Computed values

[r2SCAN+rVV10] FeVTe3 [P21/m]: energy lowering from the trial's own spin structure to the most stable one found, whether collinear or non-collinear = 0.0 meV per magnetic atom, non-collinear energy gain ΔE at fixed cell and atomic positions = 0.0 meV per magnetic atom, noncollinear stabilization energy relative to the most stable collinear configuration = 0.0 meV per magnetic atom, energy gain of noncoplanar order over the lowest coplanar or collinear state = 0.0 meV per magnetic atom, net magnetization μ₀M with unconstrained spin directions = 0.00 T, net magnetisation per magnetic atom with non-collinear spins allowed = 0.00 μB
[r2SCAN+U] monoclinic Fe5O8Si [P21/c]: energy lowering from the trial's own spin structure to the most stable one found, whether collinear or non-collinear = 1.1 meV per magnetic atom, non-collinear energy gain ΔE at fixed cell and atomic positions = 0.9 meV per magnetic atom, noncollinear stabilization energy relative to the most stable collinear configuration = 1.1 meV per magnetic atom, energy gain of noncoplanar order over the lowest coplanar or collinear state = 0.0 meV per magnetic atom, energy of the FM state above the lowest magnetic order (collinear or noncollinear) = 112 meV per magnetic atom
[r2SCAN+U] orthorhombic FeLi2O3Rb [Cmcm]: energy lowering from the trial's own spin structure to the most stable one found, whether collinear or non-collinear = 0.0 meV per magnetic atom, non-collinear energy gain ΔE at fixed cell and atomic positions = 0.0 meV per magnetic atom, noncollinear stabilization energy relative to the most stable collinear configuration = 0.0 meV per magnetic atom, energy gain of noncoplanar order over the lowest coplanar or collinear state = 0.0 meV per magnetic atom, energy of the FM state above the lowest magnetic order (collinear or noncollinear) = 152 meV per magnetic atom, net magnetization μ₀M with unconstrained spin directions = 0.00 T
[r2SCAN+U] double perovskite Ba2MnMoO6: energy lowering from the trial's own spin structure to the most stable one found, whether collinear or non-collinear = 0.0 meV per magnetic atom, non-collinear energy gain ΔE at fixed cell and atomic positions = 0.0 meV per magnetic atom, noncollinear stabilization energy relative to the most stable collinear configuration = 0.0 meV per magnetic atom, energy gain of noncoplanar order over the lowest coplanar or collinear state = 0.0 meV per magnetic atom, energy of the FM state above the lowest magnetic order (collinear or noncollinear) = 12 meV per magnetic atom, net magnetization μ₀M with unconstrained spin directions = 0.00 T
[r2SCAN+rVV10] RuVTe3 [P21/m]: energy lowering from the trial's own spin structure to the most stable one found, whether collinear or non-collinear = 0.0 meV per magnetic atom, non-collinear energy gain ΔE at fixed cell and atomic positions = 0.0 meV per magnetic atom, noncollinear stabilization energy relative to the most stable collinear configuration = 0.0 meV per magnetic atom, energy gain of noncoplanar order over the lowest coplanar or collinear state = 0.0 meV per magnetic atom, energy of the FM state above the lowest magnetic order (collinear or noncollinear) = 7 meV per magnetic atom, net magnetization μ₀M with unconstrained spin directions = 0.00 T
[r2SCAN+U] delafossite AgFeO2 [R-3m]: energy lowering from the trial's own spin structure to the most stable one found, whether collinear or non-collinear = 0.0 meV per magnetic atom, non-collinear energy gain ΔE at fixed cell and atomic positions = 0.0 meV per magnetic atom, noncollinear stabilization energy relative to the most stable collinear configuration = 0.0 meV per magnetic atom, energy gain of noncoplanar order over the lowest coplanar or collinear state = 0.0 meV per magnetic atom, energy of the FM state above the lowest magnetic order (collinear or noncollinear) = 12 meV per magnetic atom, net magnetization μ₀M with unconstrained spin directions = 0.00 T